According to r2SCAN+rVV10, C6H6N4O2 (P-1) has an average Bader volume per C atom of 7.4 Å^3, an average Bader volume per H atom of 3.7 Å^3, an average Bader volume per O atom of 15.9 Å^3 and an average Bader volume per N atom of 15.4 Å^3.
At the r2SCAN meta-GGA level, Al2Ca3O18Se6 (R-3c) shows an average Bader volume per Ca atom of 12.0 Å^3, an average Bader volume per Al atom of 3.2 Å^3, an average Bader volume per Se atom of 15.3 Å^3 and an average Bader volume per O atom of 14.3 Å^3.
According to r2SCAN meta-GGA, IrSZr3 (Cmcm) has an average Bader volume per Zr atom of 15.9 Å^3, an average Bader volume per Ir atom of 29.9 Å^3 and an average Bader volume per S atom of 21.3 Å^3.
According to r2SCAN+rVV10, C11H13N2O5PZn (P21) has an average Bader volume per N atom of 13.0 Å^3, an average Bader volume per H atom of 5.8 Å^3, an average Bader volume per Zn atom of 10.8 Å^3, an average Bader volume per C atom of 9.9 Å^3, an average Bader volume per P atom of 3.7 Å^3 and an average Bader volume per O atom of 16.6 Å^3.
According to r2SCAN meta-GGA, Ir3La2MgSi4 (P-4m2) has an average Bader volume per La atom of 20.2 Å^3, an average Bader volume per Mg atom of 5.7 Å^3, an average Bader volume per Ir atom of 25.2 Å^3 and an average Bader volume per Si atom of 15.5 Å^3.
According to r2SCAN+rVV10, AuRb2S4V (Fddd) has an average Bader volume per Rb atom of 28.6 Å^3, an average Bader volume per Au atom of 24.4 Å^3, an average Bader volume per V atom of 9.5 Å^3 and an average Bader volume per S atom of 31.2 Å^3.
At the r2SCAN meta-GGA level, PdAu6Zn2 (C2/m) shows an average Bader volume per Pd atom of 15.7 Å^3, an average Bader volume per Au atom of 18.3 Å^3 and an average Bader volume per Zn atom of 11.3 Å^3.
At the r2SCAN+rVV10 level, Bi3La2Y (I4/mmm) shows an average Bader volume per La atom of 24.6 Å^3, an average Bader volume per Y atom of 18.7 Å^3 and an average Bader volume per Bi atom of 46.8 Å^3.
According to r2SCAN+U, CaCuMg14O16 (Pmmm) has an average Bader volume per Ca atom of 9.7 Å^3, an average Bader volume per Cu atom of 8.8 Å^3, an average Bader volume per Mg atom of 4.6 Å^3 and an average Bader volume per O atom of 14.1 Å^3.
At the r2SCAN meta-GGA level, In11Pd6Y5 (Cmmm) shows an average Bader volume per Y atom of 17.1 Å^3, an average Bader volume per Pd atom of 23.2 Å^3 and an average Bader volume per In atom of 23.6 Å^3.
According to r2SCAN meta-GGA, Hf6FeBi2 (P-62m) has an average Bader volume per Hf atom of 18.4 Å^3, an average Bader volume per Fe atom of 20.9 Å^3 and an average Bader volume per Bi atom of 30.9 Å^3.
According to r2SCAN meta-GGA, CuZn5 (Pmma) has an average Bader volume per Cu atom of 13.2 Å^3 and an average Bader volume per Zn atom of 13.5 Å^3.
According to r2SCAN+rVV10, C8H26O4Pt2 (P-1) has an average Bader volume per Pt atom of 14.6 Å^3, an average Bader volume per H atom of 6.2 Å^3, an average Bader volume per C atom of 9.8 Å^3 and an average Bader volume per O atom of 12.6 Å^3.
At the r2SCAN+U level, CeCl8RbSn2 (C2/m) shows an average Bader volume per Rb atom of 28.1 Å^3, an average Bader volume per Ce atom of 20.6 Å^3, an average Bader volume per Sn atom of 26.5 Å^3 and an average Bader volume per Cl atom of 35.5 Å^3.
According to r2SCAN meta-GGA, Cr2Mn3Ti (P4/mmm) has an average Bader volume per Ti atom of 11.4 Å^3, an average Bader volume per Cr atom of 13.6 Å^3 and an average Bader volume per Mn atom of 15.6 Å^3.
At the r2SCAN+rVV10 level, BBa3S7V (Pnma) shows an average Bader volume per Ba atom of 26.5 Å^3, an average Bader volume per V atom of 9.4 Å^3, an average Bader volume per B atom of 4.7 Å^3 and an average Bader volume per S atom of 30.8 Å^3.